Calculations on interstitial H in amorphous In-Si-Zn-O with an In:Si:Zn atomic ratio of 3:1:2 (mean over O sites coordinated by 3 In and 1 Zn) with r2SCAN (remark: a learned potential made the glass; not checked against measurements) yield an energy relative to the average O site (charge +1) of -0.10 eV. Calculations on interstitial H in amorphous In-W-Zn-O with an In:W:Zn atomic ratio of 3:1:2 (mean over O sites coordinated by 2 In and 1 Zn) with r2SCAN (remark: a learned potential made the glass; not checked against measurements) yield an energy relative to the average O site (charge +1) of -0.33 eV.